With GGA-PBEsol, we obtain for c-BN (+1.2% axial strain in the [001] direction) a crystal density of 3.485 g/cm3, an avg. NN distance r<sub>NN</sub> of 1.566 angstrom, a minimum first-shell coordination distance d<sub>min</sub> of B of 1.566 angstrom, a largest B–ligand distance in the first coordination shell of 1.566 angstrom and an average lateral strain of -0.215 %. Experiment gives unstrained BN (zincblende, F-43m) a density of 3.45 g/cm³ (298 K).
With GGA-PBEsol, we obtain for rock-salt BaTe (+2% (001) biaxial strain) a crystal density of 5.065 g/cm3, an avg. NN distance r<sub>NN</sub> of 3.459 angstrom, a minimum first-shell coordination distance d<sub>min</sub> of Ba of 3.459 angstrom, a largest Ba–ligand distance in the first coordination shell of 3.543 angstrom and a (001) out-of-plane strain of -0.440 %. As measured, unstrained BaTe (Fm-3m) has a density of 5.13 g/cm³ (298 K).